Computed values

Q: What does r²SCAN on HSE06 geometries give for the Cu_i–Al_Hf complex in m-HfO2 (charge +3, spin 1/2, about C1 symmetry, nucleus: Hf with 7 O at 2.01 to 2.31 Å, 2.14 Å from the atom with the most spin) (remark: the isotropic part lacks core polarization)?
A: The isotropic ¹⁷⁷Hf hyperfine coupling a is -19.2 MHz and the axial ¹⁷⁷Hf hyperfine coupling b (A∥ = a + 2b) is -0.73 MHz.